Simulation summary

amorphous Ga-Zn oxide (Ga:Zn = 1:1), H atom (neighbours Ga at 1.64 Å (which has 3 O), Ga at 1.80 Å (3 O); nearest O at 2.62 and 2.70 Å) at an O vacancy holding one H (charge 0; as H on metal; the missing O was bonded to 2 Ga and 1 Zn; nearest metals Ga at 1.7 Å, Ga at 1.9 Å, Zn at 2.3 Å, Zn at 3.0 Å and Zn at 3.3 Å) by r2SCAN meta-GGA (remark: not checked against measurements; a learned potential made the glass; it may ionize in a larger cell; this form is never the stable one in HSE06) => A_iso(¹H) 60.9 MHz, smallest-magnitude eigenvalue of the ¹H hyperfine matrix 49.9 MHz, principal value of A(¹H) with the second-largest magnitude 50.7 MHz, ¹H A-tensor principal value (largest by absolute value) 82.1 MHz
amorphous In-Ga-Zn-O (In:Ga:Zn = 1:1:2), In atom (bonded to 4 O at 2.06 to 2.16 Å), quenched structure 8, no defects by HSE06 on r2SCAN geometries (remark: such values missed their lab check, which had only other elements; a learned potential made the glass) => C_Q(¹¹⁵In) -268 MHz
diffusion of subsurface N toward the Si-terminated PtSi(011) surface, b < a < c setting, 1.3 N/nm², from the most stable site 2.37–4.73 Å deep to the most stable site within 2.37 Å of the surface by BEEF-vdW + harmonic transition-state theory on rescaled rev-vdW-DF2 geometries and vibrations (remark: not checked against measurements) => log10 k (k in s⁻¹) at 200 °C 4.0, log10 k (k in s⁻¹) at 300 °C 5.6, log10 k (k in s⁻¹) at 400 °C 6.7
zinc-doped silicon (Fd-3m) with a substitutional dopant concentration of 7.7×10²⁰ cm⁻³ (1.56 at.%), periodic dopants in charge state q = 0, undoped lattice parameters from r2SCAN, w/o SOC by TASK on r2SCAN geometries (remark: not checked against measurements) => valence-band shift ΔEv relative to the undoped crystal, aligned at the host cores 0.329 eV, spectral weight retained by the valence band edge 77 %, percentage contribution of zinc to the valence band maximum (VBM) 9.8 %, CBM shift upon doping, with host-core alignment 0.095 eV, CBM spectral weight 98 %, projection of the CBM state onto Zn 1.0 %
amorphous In-Ga-Zn-O (In:Ga:Zn = 2:1:3), In atom (bonded to 6 O; to 5 O without the defect; 2.94 Å from the defect) at interstitial H (charge -1; as a hydroxyl; nearest metals Zn at 2.5 Å, Ga at 2.7 Å, Zn at 2.7 Å, In at 2.9 Å and In at 2.9 Å) by r2SCAN meta-GGA (remark: not checked against measurements; a learned potential made the glass; it may ionize in a larger cell; metals trap two of the electrons, and in HSE06 such forms are almost never as stable as charge +1; includes a lasting rearrangement of the glass; without the cell's charged background, about 0.2 eV higher per unit of positive charge; with the core hole its sign may differ) => initial-state chemical shift of the In 1s binding energy from its mean in the defect-free film -0.64 eV, defect-induced initial-state shift in the In 1s binding energy of the same atom -0.80 eV
GaAs(110) slab with a single H adsorbed on every top-layer As and a single OH on every top-layer Ga, band of the torsion of OH bonded to Ga (the 2nd highest in wavenumber of 3 such; one mode per cell) at the reacting site after the step O-H* + MoO2Cl2 → O-MoO2Cl* + HCl, supercell cross-section 1.4 nm² by rev-vdW-DF2 (remark: the product may have lower forms) => harmonic wavenumber 374 cm⁻¹
amorphous In-Zn-O with In:Zn = 1:5, O atom (bonded to 1 In and 3 Zn; 3.86 Å from the defect) at interstitial H (charge +1; as a hydroxyl; nearest metals Zn at 2.4 Å, Zn at 2.5 Å, Zn at 2.5 Å, Zn at 2.6 Å and Zn at 2.6 Å) by r2SCAN meta-GGA (remark: not checked against measurements; a learned potential made the glass; includes a lasting rearrangement of the glass; without the cell's charged background, about 0.2 eV higher per unit of positive charge; with the core hole its sign may differ) => initial-state chemical shift of the O 1s binding energy from its mean in the defect-free film -0.30 eV, defect-induced initial-state shift in the O 1s binding energy of the same atom -0.16 eV
reaction Ni(tmeda)(CH3)Cl* → Ni(tmeda)Cl* + CH3* on Al-terminated Ni2Al3(10-11), tmeda: tetramethylethylenediamine by harmonic transition-state theory on optB88-vdW//rev-vdW-DF2 (remark: the same calculation in rev-vdW-DF2 missed its lab check on barriers) => log10 kb (s⁻¹ per site, unit coverages) at 300 °C 2.4
Mo3Si in Pm-3n, Cl trapped at a vacancy of Si, Cl next to 12 Mo by r2SCAN meta-GGA => Bader charge on Cl -0.81 e, Bader atomic volume of chlorine 14.7 Å3
Sb at the Σ11 (332)[1-10] STGB in bcc Mo, 1 solute atom per 0.93 nm² by GGA-PBEsol (remark: only its sign in r2SCAN was checked against measurements) => Rice-Wang embrittlement energy per solute atom, signed negative for embrittlers and positive for cohesion enhancers, solute not redistributed after cleavage -1.60 eV
amorphous HfO2 with 6.7 OH per nm², then modified (added HCl: 0.8 per nm²), recoil ejection of HfCl from the surface, recoil group: whole HfCl, direction: outward normal, Hf-O bonds to surface: 6, depth of group's Hf below highest atom: 3.26 Å, cell: 1.19 nm², temperature: 0 K by r2SCAN molecular dynamics (remark: not checked against measurements; may be off, as the trajectory didn't conserve energy well; a learned potential made the glass) => outward translational energy of desorbed HfClO(OH) (estimated, 20.41 eV recoil) 1.13 eV
zincblende CdS, vanadium substituting for Cd by DD-RSH-CAM => closest vanadium–sulfur distance, charge state +1 2.37 Å, V dopant offset from the lattice site at q = +1 0.02 Å, closest vanadium–sulfur distance, charge state 0 2.49 Å, V dopant offset from the lattice site at q = 0 0.09 Å
substitutional N on the O site plus added F near the a-SiO2/a-InGaZnO4 heterointerface (interface model 2), 3.5 Å into the a-InGaZnO4 from interface 1 by r2SCAN meta-GGA (remark: one site in one model; its depth differs with its charge; not checked against measurements) => binding energy (positive if bound) relative to interstitial F 7.0 Å into the amorphous InGaZnO4, Fermi level at the CBM of amorphous InGaZnO4 0.23 eV
all-amorphous Al2O3-on-InGa3Zn2O8 stack, Zn atom (bonded to 4 O at 1.89 to 2.02 Å; 2.6 Å from the defect's centre; 5.6 Å into the amorphous InGa3Zn2O8 from the interface) at an O vacancy (charge +2; 6.5 Å into the amorphous InGa3Zn2O8 from the interface) in a stack by r2SCAN ΔSCF on HSE06 geometries (remark: atoms' shifts narrowly missed their lab check; one small model of the interface; includes a wider rearrangement of the stack; atoms move off their sites) => ΔBE (Zn 2p, same atom, with defect minus without) 0.76 eV
diamond cubic Si in #227, Zn–Co defect pair (Zn_Si–Co_i), charge -1, spin 1, about C3v symmetry, nucleus: Si with 3 Si at 2.34 Å, 1 Zn at 2.43 Å and 1 Co at 2.65 Å, 2.65 Å from the atom with the most spin, mean of 3 alike by PBEsol on HSE06 geometries => site spin magnetisation (Voronoi-cell integration) 0.071 electrons
SiO2 on Si0.75Ge0.25(110) with the in-plane lattice parameter of the Si0.75Ge0.25 fixed to that of Si, Si dangling bond (backed by three Si, a centre of the Pb family) near the interface, 0.7 Å into the Si0.75Ge0.25 from interface 2, total charge 0, reaction: Si• + H2O → Si-OH + H by HSE06 + transition-state theory with a kT/h prefactor (remark: one path at one site in one model; the bonds that change differ from those named; the released atom ends up bonded, not free; the products have a lower arrangement; not checked against measurements) => log10(k_rev/s⁻¹) with zero-point energy correction at 125 °C 6.2, log10(k_rev/s⁻¹) with zero-point energy correction at 400 °C 9.2
the reaction NiCp(NO)* → Ni(NO)* + (Cp)* on Ni/Si-terminated NiSi(111) precovered with 2.6 Si per nm², 1.16 nm² cell by r2SCAN+rVV10//rev-vdW-DF2 (remark: the same calculation in rev-vdW-DF2 missed its lab check on clean surfaces' barriers; the path may rise further; only an estimate, as no saddle converged) => apparent activation energy relative to the gas-phase reactant -1.19 eV
α-cristobalite SiO2(101) slab terminated by 2.4 Me3SiO and 2.4 OH groups per nm² of surface, C atom (in a molecule with no bond to the surface; bonded to 3 H and C; one of 3 alike) of intact adsorbed tBuCOOH, coverage 0.61 × 10¹⁴ cm⁻² by PBEsol ΔSCF on r2SCAN+rVV10 geometries (remark: its lab check passed, but had no case like this; one of several forms of this termination; at best metastable, as a reacted form is lower) => BE(C 1s) relative to E_vac of the surface prior to adsorption (single-line experimental calibration) 289.82 eV
polar o-phase (Pca21) ZrO2 (100) film with 6 layers of metal ions and vacuum on both sides, polar axis [001], bare (1×2) slab, 2 Dy on Zr sites and 1 oxygen vacancy per 51 Å², dopants in the 2nd cation layer by r2SCAN+rVV10 (remark: not checked against measurements; the doped film is only metastable; the k-mesh can miss a band edge; 4f levels left out) => dopant-side surface ionization potential 7.20 eV, ionization energy at the surface far from the dopants 7.58 eV, EA (surface nearest the dopants) 3.41 eV, surface electron affinity on the side of the slab furthest from the dopant atoms 3.80 eV, computed VBM–CBM gap (counting any surface states) 3.78 eV
V2N in #162, Bi substituting for N, most stable of the symmetry-inequivalent sites, chemical-potential limits from the pure elements or the onset of spontaneous vacancies, other compounds neglected by RPBE on r2SCAN geometries (remark: not checked against measurements) => solution energy of Bi under V-rich conditions, relative to bulk Bi 7.57 eV, solution energy of Bi under N-rich conditions, relative to bulk Bi 10.12 eV
dissociation of adsorbed Ni(CH2CHCH2)2 into adsorbed Ni(CH2CHCH2)(CH2CCH2) and adsorbed H on Ni-terminated δ-Ni2Si(100), axes ordered b < a < c, at a SiCl precoverage of 8.6 nm⁻², cell cross-section 1.05 nm^2 by r2SCAN+rVV10//rev-vdW-DF2 (remark: the same calculation in rev-vdW-DF2 missed its lab check on clean surfaces' barriers; the surface itself rearranges; the layer rearranges into a lower form than its reference; an adsorbed state may be short-lived; the layer has a lower arrangement that the search missed; the layer rearranges into a higher form than its reference, and a lower one may exist; the barrier may be too low, as DFT didn't follow the whole path) => activation energy of the reverse reaction from the separately adsorbed products 3.64 eV
anatase cell of 16 TiO2 units with Be occupying 1 of the Ti sites and 1 of the interstitial sites, lowest-energy configuration found, zero stress, space group P1, axes of the ideal anatase cell with a ≤ b by DFT-LDA (remark: the same calculation in r2SCAN+rVV10 missed its lab check; the cell is polar, so this may be a frozen ferroelectric's response) => soft-mode fraction of the ionic dielectric constant along c 0.19
S at the coincidence boundary between Ru (0001) and WC-prototype TaN (0001) terminated by N, solute coverage 1 atom per 1.01 nm², 16:13 coincidence cell, 13.9° rotation, TaN strained 2.2% and 2.2% by GGA-PBEsol (remark: not checked against measurements; an idealized interface, with no sites tried inside the TaN) => E_seg,min (from a bulk Ru substitutional site, negative if bound) -1.89 eV
the gas-phase dissociative electron attachment e⁻ + LaCp2(SH) → LaCp(SH)⁻ + Cp by B2GP-PLYP-D3(BJ)//ωB97X-D3(BJ) (remark: not checked against measurements) => thermochemical onset at 0 K 3.84 eV
wurtzite BeO in P63mc, vacancy of Be, net spin 1 μB at charge -1 and 0 μB at charge -2 by r2SCAN meta-GGA (remark: such energies were too low in their lab check) => classical (Franck-Condon) emission energy for radiative electron capture at charge -1 6.02 eV, optical ionization energy (vertical) for electron detrapping from charge -2 7.36 eV, vertical emission energy for radiative capture of a hole by the defect in charge state -2 1.20 eV, vertical excitation energy from the VBM to the defect level, initial charge state -1 2.54 eV
Ru in P63/mmc, randomly placed V atoms on Ru sites, 12.0 per 100 lattice sites by r2SCAN on PBEsol geometries => approximate relative contribution of ruthenium to the PDOS at EF 85 %, approximate relative contribution of vanadium to the PDOS at EF 15 %
diffusion of nitrogen in bulk copper by r2SCAN meta-GGA (remark: this method missed its lab check) => activation energy for interstitial N migration 1.08 eV
wurtzite AlN, W substituting for Al, net magnetization 1 μB (q = +2), 2 μB (q = +1) by HISS (remark: such values missed their lab check) => classical (Franck-Condon) emission energy for radiative electron capture at charge +2 3.15 eV, optical ionization energy (vertical) for electron detrapping from charge +1 4.89 eV, vertical emission energy for radiative capture of a hole by the defect in charge state +1 1.73 eV, vertical excitation energy from the VBM to the defect level, initial charge state +2 3.47 eV
bare Ir(111) surface, band of the umbrella of CH3 bonded to Si (2 modes per cell) at the reacting site after the step SiMe3* → SiMe2* + Me* (earlier: SiMe3(NMe2) dissociates at its bond to NMe2), supercell cross-section 1.0 nm² by r2SCAN+rVV10 (remark: such values missed their lab check in r2SCAN+rVV10; the product may have lower forms) => harmonic frequency ω of the band's lowest-frequency mode 1234 cm⁻¹, harmonic wave number of the uppermost mode in the band 1246 cm⁻¹
hydroxylated hexagonal La2O3(0001) with a surface OH concentration of 10.0 × 10¹⁴ cm⁻², Si atom (in Cl3Si; bonded to 3 Cl, and to O of the surface) of reacted SiCl4 (split into Cl3Si (on O) and Cl (on La)), coverage 0.83 × 10¹⁴ cm⁻² by r2SCAN+rVV10 (remark: one of several forms of this termination; the surface is metastable, as it has a lower form; other products may be lower) => shortest Si–Cl bond length 2.04 Å, longest Si–Cl bond length 2.09 Å, length of the Si-O bond to the substrate 1.57 Å, z − z(top heavy atom of the adsorbate-free surface) 1.7 Å
adsorbed SiF4 on the mixed Ru/Si-terminated (110) surface of CsCl-type RuSi with a precoverage of 3.1 Cl atoms per nm², cell cross-section 0.97 nm^2 by optB88-vdW//rev-vdW-DF2 (remark: the same calculation in rev-vdW-DF2 missed its lab check on clean surfaces) => adsorption energy, with more negative values meaning stronger binding -0.35 eV, adsorption energy relative to that on the clean surface (positive = destabilized) -0.07 eV
amorphous In-Ga-Zn-O (In:Ga:Zn = 1:4:1), Ga atom (bonded to 4 O; 3.78 Å from the defect) at an O vacancy holding one H (charge -1; as H on metal; the missing O was bonded to 1 In, 2 Ga and 1 Zn; nearest metals Zn at 2.1 Å, In at 2.2 Å, Ga at 2.2 Å, Ga at 2.8 Å and Zn at 3.1 Å) by HSE06 on r2SCAN geometries (remark: such values missed their lab check; a learned potential made the glass; it may ionize in a larger cell; metals trap two of the electrons, and in HSE06 such forms are almost never as stable as charge +1) => ⁷¹Ga quadrupolar coupling constant C_Q -5.1 MHz